Calculated properties

Within PBEsol, SnGeSiN4 (Pm, monoclinic) is found to have an a of 7.947 Å, a b of 3.124 Å and a lattice parameter c of 8.101 Å. MgZnSe2 (P4/mmm) was studied in PBE, where its a equals 3.845 Å and its lattice parameter c equals 5.454 Å. Ru4Ge3Si (R3) was studied in r²SCAN, where its a equals 6.849 Å and its lattice parameter c equals 8.276 Å. Within r²SCAN, HfAl (P4/mmm) is found to have an a of 2.991 Å and a lattice parameter c of 4.142 Å. A Zr_Y center in Y2ZnSe4 (yttrium zinc selenide) (Fd-3m, cubic) (doped with 12.5% zirconium) was studied in PBEsol, where its a equals 11.28 Å, its avg. dopant–NN distance (6 neighbors) equals 2.706 Å and its change in cell volume per atom equals -1.586 %. Within PBE, a N_O center (site 5 of 5) in TaNbO5 (tantalum niobium oxide) (Pm, monoclinic) (substitution level 1/20) is found to have an a of 3.860 Å, a b of 3.889 Å, a lattice parameter c of 6.883 Å, an avg. dopant–NN distance (2 neighbors) of 1.948 Å and a change in cell volume per atom of 0.586 %. Within PBE, a Te_I center in AgO4I (I-42m, tetragonal) (-1% biaxial strain in the (001) plane (indexed on the ordered cell), 12.5% Te doping) is found to have an a of 5.168 Å, a lattice parameter c of 7.793 Å, an avg. dopant–NN distance (4 neighbors) of 1.859 Å and a change in cell volume per atom of 1.345 %. Within PBEsol, body-centered cubic elemental potassium (remark: doubtful) is found to have an a of 5.155 Å, an average nearest-neighbor distance ⟨d_NN⟩ of 4.465 Å and a smallest interatomic separation of 4.465 Å. In experiments on it, a = 5.344 Å (bcc, 298 K). WMoAl10 (P312) was studied in PBE, where its a equals 4.912 Å and its lattice parameter c equals 8.885 Å. An Al_Ge center in β-trigermanium tetranitride (doped with 8.33% aluminum) was studied in PBEsol, where its a equals 8.073 Å, its lattice parameter c equals 3.076 Å, its avg. dopant–NN distance (4 neighbors) equals 1.851 Å and its change in cell volume per atom equals 0.352 %. Within PBEsol, D023 ZrAl3 (I4/mmm) is found to have an a of 3.983 Å, a lattice parameter c of 17.17 Å, a theoretical density of 4.199 g/cm³, an average nearest-neighbor distance ⟨d_NN⟩ of 2.817 Å and a smallest interatomic separation of 2.816 Å. Experiment gives it a = 4.01, c = 17.29 Å (ZrAl3 type (D0_23)) and a density of 4.1 g/cm³ (tetragonal). Within PBE, In3AlAs4 (indium aluminum arsenide) (Pmm2, orthorhombic) is found to have an a of 4.286 Å, a b of 8.595 Å, a lattice parameter c of 6.071 Å, a theoretical density of 4.983 g/cm³, an average nearest-neighbor distance ⟨d_NN⟩ of 2.581 Å and a mean As–neighbor distance (4 nearest neighbors) of 2.630 Å.